crystal  case  functional  remark  mixing energy relative to isostructural InGaSeTe and InAlSeTe sheets [meV atom⁻¹]
GaAl2In3Se3Te3  freestanding sheet  PBEsol  doubtful: the cell and its end members may not have kept one structure  -2.850